First-principles data

| Crystal | Case | Functional | Remark | Change in the vacuum-to-vacuum electric potential difference, top minus bottom [mV] | Reversible 2D polarisation P⊥ (half the absolute change in perpendicular dipole moment per unit area) [pC/m] |
|---|---|---|---|---|---|
| bilayer of BiTeBr (Te-Bi-Br from the bottom) sliding from AbC AbC to AbC BcA stacking | sites lettered from the bottom, anions in capitals | HSE06-D3(BJ) on r2SCAN+rVV10 geometries | not checked against measurements | 23.5 | 0.104 |